At the HSE06 level, the Al–N complex (Al$_{\mathrm{C}}$–N$_{\mathrm{C}}$) in diamond (C) (charge -1, spin 1/2, about Cs symmetry, nucleus: C with 4 C at 1.53 to 1.54 Å, 3.73 Å from the atom with the most spin, mean of 2 alike) shows a smallest-magnitude principal component of the carbon-13 HFC tensor of 12.6 MHz, an intermediate-magnitude principal value of the ¹³C hyperfine tensor of 12.8 MHz, a largest-magnitude principal value of the ¹³C hyperfine tensor of 16.2 MHz and a core spin-polarisation contribution to the ¹³C Fermi contact term of -0.69 MHz.